When TaLuPbSrO$_{6}$ (P2$_{1}$) is calculated with DFT (r2SCAN), the formation energy is -3.04 eV per atom. We ran DFT (r2SCAN) on YCo2In (Fm-3m) and found that its formation energy is -0.11 eV per atom. When chalcopyrite AlCuS$_{2}$ is calculated with SCAN, the formation energy is -0.98 eV per atom. When VCuK$_{2}$Se$_{2}$S$_{2}$ (Fdd2) is calculated with DFT (r2SCAN), the formation energy is -1.13 eV per atom. We ran DFT (r2SCAN) on SnCuHf (P6$_{3}$mc) and found that its formation energy is -0.29 eV per atom. When MnNiBiTlO$_{6}$ (Pc) is calculated with r2SCAN+U, the formation energy is -1.36 eV per atom. Experiment gives SnSe (Pnma) a formation enthalpy of -21.7 kcal/mol (298 K, hot-zone calorimetry). When α-SnSe is calculated with DFT (r2SCAN), the formation energy is -0.46 eV per atom. We ran HSEsol on ordered Cd$_{0.5}$Zn$_{0.5}$P$_{2}$ (P4$_{1}$) and found that its formation energy is -0.23 eV per atom. When TiW5Re4 (R-3m) is calculated with DFT (r2SCAN), the formation energy is -0.14 eV per atom. We ran r2SCAN+rVV10 on TaFeRuIn (F-43m) (no spin) and found that its formation energy is -0.13 eV per atom. We ran DFT (r2SCAN) on pyrite-type GeN$_{2}$ and found that its formation energy is 0.20 eV per atom. When Al$_{2}$ZnSiN$_{4}$ (P$\bar{4}$2m) is calculated with DFT (r2SCAN), the formation energy is -1.24 eV per atom. We ran DFT (r2SCAN) on L10 MnGa (P4/mmm) and found that its formation energy is -0.24 eV per atom. We ran DFT (r2SCAN) on Os$_{7}$V$_{2}$C (R3m) and found that its formation energy is -0.17 eV per atom. When Cu4B4TeSe7 (P2) is calculated with hybrid DFT (HSE06), the formation energy is -0.19 eV per atom. When ScBr$_{2}$Cl (C2/m) is calculated with r2SCAN+D4, the formation energy is -2.11 eV per atom. Experiment gives HgS (P3121) a formation enthalpy of -58 kJ/mol (α). When α-HgS (P3121) is calculated with DFT (r2SCAN), the formation energy is -0.24 eV per atom. We ran DFT (r2SCAN) on BeThSi (P6$_{3}$/mmc) and found that its formation energy is -0.69 eV per atom. We ran DFT (r2SCAN) on Cu$_{3}$Ba$_{2}$NaS$_{5}$ (C2/m) and found that its formation energy is -1.20 eV per atom. When Ta$_{2}$Ti$_{2}$Ba$_{3}$KO$_{12}$ (P$\bar{4}$m2) is calculated with DFT (r2SCAN), the formation energy is -3.25 eV per atom. When NbAs$_{2}$ (C2/m) is calculated with DFT (r2SCAN), the formation energy is -0.61 eV per atom. In experiments on GeTe (R3m), the formation enthalpy is -7.8 kcal/mol (298 K). We ran r2SCAN+D4 on GeTe (Cmc2$_{1}$) and found that its formation energy is -0.03 eV per atom. When Mn$_{2}$Pa (P6$_{3}$/mmc) is calculated with DFT (r2SCAN), the formation energy is -0.02 eV per atom. When Mg$_{3}$Si$_{5}$As$_{6}$ (R3) is calculated with r2SCANh, the formation energy is -0.34 eV per atom. We ran r2SCAN+rVV10 on A15 SnTa$_{3}$ and found that its formation energy is -0.10 eV per atom. As measured, ZnSeO4 (phase not stated) has a formation enthalpy of -664.73 kJ/mol, or -1.1482 eV/atom (298.15 K, solution calorimetry). When ZnSeO$_{4}$ (I$\bar{4}$) is calculated with r2SCAN+rVV10, the formation energy is -1.03 eV per atom. We ran DFT (r2SCAN) on Zn$_{2}$Be$_{5}$Cu$_{2}$Ni$_{5}$ (Pmm2) and found that its formation energy is -0.34 eV per atom. When InRh$_{2}$Sc (Fm$\bar{3}$m) is calculated with DFT (r2SCAN), the formation energy is -0.93 eV per atom. When ThPbTe$_{3}$ (Fddd) is calculated with hybrid DFT (HSE06), the formation energy is -1.03 eV per atom. We ran r2SCAN+rVV10 on Sn$_{2}$PbGeTe$_{4}$ (Cm) and found that its formation energy is -0.26 eV per atom. We ran hybrid DFT (HSE06) on PtPdAg$_{2}$S$_{4}$ (Pbam) and found that its formation energy is -0.32 eV per atom. We ran r2SCAN+rVV10 on VAgCs$_{2}$Se$_{4}$ (Ibam) and found that its formation energy is -1.01 eV per atom.